First-principles data

Task: estimate the r²SCAN+rVV10 result for C21H15BrN2S (P-1, triclinic).
Answer: volume 10.5 Å³ per atom

Task: estimate the DFT (r2SCAN) result for AlNiY4 (F-43m, cubic).
Answer: permittivity at 633 nm (ε1) 1.9 and permittivity at 633 nm (ε2) 20

Task: estimate the DFT (r2SCAN) result for Fe8MnY3 (R3m, rhombohedral).
Answer: states at the Fermi level per eV per atom of its element (Y 4d) 0.71, states at the Fermi level per eV per atom of its element (Mn 3d) 1.08 and states at the Fermi level per eV per atom of its element (Fe 3d) 0.89

Task: estimate the DFT (r2SCAN) result for BaSb2O6 (Fddd).
Answer: electron density of states mass 0.43 m_e, effective density of conduction states at 300 K 7.1e+18 per cm³, distance to the next conduction band 1.48 eV, hole mass 3.1 m_e, hole density of states mass 4.4 m_e and effective density of valence states at 300 K 2.3e+20 per cm³

Q: What does r²SCAN+rVV10 give for Cl6ILi (C2/m, monoclinic)?
A: The electrons per atom (filled shells, I 5p) is 3.3, the electrons per atom (filled shells, Cl 3p) is 5.4 and the band centre from the valence band top (filled shells, Cl 3p) is -1.50 eV.

Q: What does r²SCAN+U give for BaBi3Fe3O12Ti (R3, rhombohedral)?
A: The electron density of states mass is 8.6 m_e, the effective density of conduction states at 300 K is 6.3e+20 per cm³, the distance to the next conduction band of its spin is 0.08 eV, the hole mass is 8.9 m_e, the hole density of states mass is 12 m_e and the effective density of valence states at 300 K is 1.1e+21 per cm³.

Task: estimate the DFT (r2SCAN) result for Hf2O12P3Rb (R-3c, rhombohedral).
Answer: bulk modulus 128 GPa

Q: What does DFT (r2SCAN) give for Ca2InO6Rh (P2_1/c, monoclinic)?
A: The elastic constant (C46) is 3.0 GPa.

Q: What does hybrid DFT (HSE06) give for MoNbO6Pa (P-31c, trigonal)?
A: The calculated least direct gap is 1.12 eV.

Q: What does r²SCAN+U give for Ge2O7V2 (C2/c, monoclinic)?
A: The bulk over shear modulus is 2.27, the longitudinal sound speed is 6.12 km/s, the transverse sound speed is 3.22 km/s, the mean sound speed is 3.61 km/s, the Debye temperature is 460 K and the minimum lattice thermal conductivity is 1.3 W/(m K).

Task: estimate the DFT (r2SCAN) result for CoNi3Ge4 (Pm).
Answer: volume 13.2 Å³ per atom

Task: estimate the DFT (r2SCAN) result for Mg2P6Pd21 (Fm-3m, cubic).
Answer: interband ε2 (0.5 eV) 98, interband ε2 (0.75 eV) 39, interband ε2 (1 eV) 34, interband ε2 (1.25 eV) 45, interband ε2 (1.5 eV) 29 and interband ε2 (2 eV) 18